{"formula": "Ag adatom on free-standing monolayer 2H-MoS2", "xc": "dielectric-dependent range-separated hybrid r²SCAN", "preferred charge state when the Fermi level lies at the middle of the band gap [e]": 1, "maximum stable defect charge q_max [e]": 1, "minimum stable charge state [e]": 0.00}
{"formula": "S at the Ge site of monolayer GeS in its puckered, phosphorene-type phase (free-standing)", "xc": "dielectric-dependent range-separated hybrid r²SCAN", "remark": "a charge is only barely stable", "preferred charge state when the Fermi level lies at the middle of the band gap [e]": 0.00, "maximum stable defect charge q_max [e]": 2, "minimum stable charge state [e]": -2}
{"formula": "an adatom of Ti on free-standing monolayer h-BN", "xc": "HSE06 hybrid DFT", "preferred charge state when the Fermi level lies at the middle of the band gap [e]": 0.00, "maximum stable defect charge q_max [e]": 1, "minimum stable charge state [e]": 0.00}
{"formula": "substitutional defect I_Se in an unsupported 2H-MoSe2 sheet one monolayer thick", "xc": "r²SCAN+rVV10", "remark": "a further charge may be stable", "preferred charge state when the Fermi level lies at the middle of the band gap [e]": 1}
{"formula": "(Zr_WV_S) pair in suspended monolayer 2H-WS2", "xc": "rev-vdW-DF2", "preferred charge state when the Fermi level lies at the middle of the band gap [e]": -1}
{"formula": "Cu adatom on free-standing monolayer 2H-WSe2", "xc": "HSE06 hybrid DFT", "preferred charge state when the Fermi level lies at the middle of the band gap [e]": 1, "maximum stable defect charge q_max [e]": 1, "minimum stable charge state [e]": 0.00}
{"formula": "Li adsorbed on free-standing monolayer 1T-PtSe2", "xc": "rev-vdW-DF2", "preferred charge state when the Fermi level lies at the middle of the band gap [e]": 1}
{"formula": "O2 on P's site in free-standing monolayer phosphorene", "xc": "rev-vdW-DF2", "preferred charge state when the Fermi level lies at the middle of the band gap [e]": 0.00}
{"formula": "Nb_Ti point defect in suspended monolayer TiS3", "xc": "r²SCAN+rVV10", "preferred charge state when the Fermi level lies at the middle of the band gap [e]": 0.00}
{"formula": "an adatom of O on free-standing monolayer SnO", "xc": "r²SCAN+rVV10", "preferred charge state when the Fermi level lies at the middle of the band gap [e]": 0.00}
{"formula": "substitutional O on the Se site in freestanding 1T-SnSe2 monolayer", "xc": "r²SCAN+rVV10", "preferred charge state when the Fermi level lies at the middle of the band gap [e]": 0.00}
{"formula": "substitutional Se on the S site in freestanding 1T-PtS2 monolayer", "xc": "r²SCAN+rVV10", "preferred charge state when the Fermi level lies at the middle of the band gap [e]": 0.00}
{"formula": "an adatom of Te on free-standing monolayer 2H-MoTe2", "xc": "HSE06 hybrid DFT", "remark": "a charge is only barely stable", "preferred charge state when the Fermi level lies at the middle of the band gap [e]": 0.00, "maximum stable defect charge q_max [e]": 0.00, "minimum stable charge state [e]": -1}
{"formula": "Ge on In's site in free-standing monolayer InSe", "xc": "rev-vdW-DF2", "preferred charge state when the Fermi level lies at the middle of the band gap [e]": 1}
{"formula": "OH substituting for S in freestanding single-layer GaS", "xc": "dielectric-dependent range-separated hybrid r²SCAN", "preferred charge state when the Fermi level lies at the middle of the band gap [e]": 1, "maximum stable defect charge q_max [e]": 1, "minimum stable charge state [e]": -1}
{"formula": "substitutional Hf on the Zr site in freestanding 1T-ZrS2 monolayer", "xc": "dielectric-dependent range-separated hybrid r²SCAN", "preferred charge state when the Fermi level lies at the middle of the band gap [e]": 0.00, "only stable charge state q [e]": 0.00}
{"formula": "Ag adsorbed on free-standing monolayer 1T-SnS2", "xc": "dielectric-dependent range-separated hybrid r²SCAN", "preferred charge state when the Fermi level lies at the middle of the band gap [e]": 1, "maximum stable defect charge q_max [e]": 1, "minimum stable charge state [e]": -1}